Simulation summary

[DD-RSH-CAM] CsKZrS3 in C2/c, S vacancy, site 4e at 0 0.79 0.25 (remark: further charges may be stable): (+2/+1) level relative to the valence band maximum = 2.38 eV, (+2/+1) level's depth below the conduction band minimum = 1.63 eV, (+1/0) level relative to the valence band maximum = 3.16 eV, (+1/0) level's depth below the conduction band minimum = 0.86 eV
[r²SCAN] (001) monoclinic Y6Ir2O surface in P2_1/c, top layer a half-occupied layer of O, then 2 Y: mean of the two principal surface stresses (tension positive) = 0.1 N/m
[PBE0] hexagonal boron nitride, N–vacancy complex (N_B–V_B) (remark: v_B can rearrange into a lower defect): association energy for N_B^+1 + V_B^0 -> (N_B–V_B)^+1 (positive if bound) = 2.93 eV, association energy for N_B^+1 + V_B^-1 -> (N_B–V_B)^0 (positive if bound) = 2.68 eV, association energy for N_B^0 + V_B^-1 -> (N_B–V_B)^-1 (positive if bound) = 1.33 eV, association energy for N_B^0 + V_B^-2 -> (N_B–V_B)^-2 (positive if bound) = 1.29 eV
[r²SCAN] α-Al2O3 in R-3c, C on Al's site next to interstitial O (remark: some electrons of C_Al–O_i(-5) may be the host's own; C_Al–O_i(-5) may not be converged): (-3/-5) level relative to the valence band maximum = 6.65 eV